DFT results

hybrid DFT (HSE06) predicts that the (100) surface of beta-PtO2 [Pnnm] (13.4 Å film) has an EA of 7.03 eV. r2SCAN+rVV10 predicts that a bromine dopant on a selenium site (Br_Se) (site 5 of 5) in ZrPt3Se5Te3 [P3m1, no. 156] (substituted fraction x = 1/15) has a ΔE_sub of -0.20 eV. hybrid DFT (HSE06) predicts that the (010) surface of TaO2 [P21/c] (7.2 Å film) has a mean nearest-neighbour distance of 1.917 angstrom, a separation of the film's two opposite outermost atomic planes of 6.899 angstrom and a shortest interatomic distance of 1.855 angstrom. hybrid DFT (HSE06) predicts that Mn2PAs [Pmn21] (remark: doubtful: it includes the strain energy of another functional's geometry) has an E_f of 0.02 eV/atom. HSEsol gives a scandium dopant on a tungsten site (Sc_W) in tetragonal SrWO4 (substituted fraction x = 1/10) a calculated largest eigenvalue gap in the neighborhood of the Fermi level of 2.733 eV, a calculated energy of the lowest unoccupied state relative to the highest occupied state of 2.466 eV, a net μ_spin per cell of 3 μB and a largest on-site spin moment of 0.862 μB. PBE0-1/3 gives CaMg6VO8 [P4/mmm, no. 123] a calculated energy of the lowest unoccupied state relative to the highest occupied state of 4.107 eV and a largest on-site spin moment of 2.416 μB. hybrid DFT (HSE06) predicts that the (311) surface of L12 Fe3Pt [Pm-3m] (4.4 Å film) has a near-Fermi-level density of states (DOS, window half-width ≈ 0.2 eV) of 0.308 states/eV per atom, a degree of spin polarisation around EF of -20.86 % and a largest on-site spin moment of 3.355 μB. PET-OMAD-S (machine-learned potential) predicts that Pb4SnSe2Te3 [Cm, no. 8] (remark: without LO-TO splitting) has a highest optical phonon frequency at Γ of 119 cm-1. HSE06+D3 gives Ga4Te2SeS [Pm, no. 6] a volumetric mass density of 4.896 g/cc, a mean nearest-neighbour distance of 2.462 angstrom, an a-axis lattice constant of 6.693 angstrom, a b-axis length of 3.900 angstrom, an average bond length from S to its 3 closest atoms of 2.382 angstrom and an average bond length from Se to its 3 closest atoms of 2.470 angstrom. DFT (r2SCAN) gives Sn4Te3Se [Pm-3m, no. 221] a maximum zone-centre vibrational frequency of the computational cell of 78.18 cm-1. DFT (r2SCAN) gives Cu substituting for Zn (site 1 of 2) in beta-ZnP2 [P21/c] (1 in 8) an a-axis lattice constant of 8.861 angstrom, a b-axis length of 7.272 angstrom, a c-axis length of 7.358 angstrom, an average of the 4 shortest interatomic distances from the doping site of 2.265 angstrom and a relative change in mean atomic volume of -1.567 %. PBEsol+DMFT gives a (100) film of Pt8Al (~8 Å thick ({110} of the parent cubic lattice), outermost Pt replaced by Ni) a calculated band gap Eg of 0.00 eV. DFT (r2SCAN) predicts that a neutral boron interstitial (B_i) in Sr2H3B5O11 [C2, no. 5] (42-atom cell, μi = μi(pure element)) has a formation enthalpy of 2.11 eV. DFT (PBEsol) gives Ta3Nb4Co6 [R-3m, no. 166] a near-Fermi-level density of states (DOS, window half-width ≈ 0.4 eV) of 1.035 states/eV per atom, a shear modulus (VRH average) of 112.6 GPa, an aggregate Young's modulus Y (VRH) of 291.9 GPa, a C11 of 414.3 GPa, a C12 of 137.4 GPa and a C13 of 161.5 GPa. DFT (PBEsol) gives the CsBeF3(001) surface [P212121, no. 19] (6.5 Å thick film) an EA of 0.74 eV. hybrid DFT (HSE06) predicts that a neutral strontium monovacancy (V_Sr) in SrMg4Ga2 [Cmmm, no. 65] (calculated in a cell of 42 atoms) has a near-Fermi-level density of states (DOS, window half-width ≈ 0.4 eV) of 0.380 states/eV per atom. HSE06+D3(BJ) gives a phosphorus dopant on a selenium site (P_Se) (site 6 of 7) in Sn3GeSSe7 [Cm, no. 8] (substituted fraction x = 1/21) a ΔE_sub of 2.07 eV. PET-OMat-S (machine-learned potential) gives Ta2Mo3CrN6 [C2/m, no. 12] an E_f of -0.65 eV/atom. DFT (r2SCAN) predicts that the CoNiCu2(11-20) surface [P3m1, no. 156] (3.7 Å thick film) has a work function φ of 4.37 eV. LAK predicts that an indium dopant on a tin site (In_Sn) (site 2 of 4) in Sn4GeS4Se6 [P3m1, no. 156] (substituted fraction x = 1/12) (remark: doubtful: it includes the strain energy of another functional's geometry) has a ΔE_sub of 0.27 eV. DFT (PBEsol) gives GeC7 [Cm] an average electron effective mass of 0.41 m_e. r2SCAN+rVV10 gives the KBaHgSb(110) surface [F-43m, no. 216] (14.4 Å thick film) an ionization energy of 3.12 eV. DFT (r2SCAN) predicts that a niobium dopant on an aluminum site (Nb_Al) in AlSb (substituted fraction x = 1/16) has a ΔE_sub of 2.13 eV. optPBE-vdW predicts that a vanadium dopant on a titanium site in TiPd2Zn [I4/mmm, no. 139] (substituted fraction x = 1/8) (remark: doubtful: the average over energy may be far from the value at the Fermi level itself, and can even change the other way) has a near-Fermi-level density of states (DOS, window half-width ≈ 0.4 eV) of 0.723 states/eV per atom.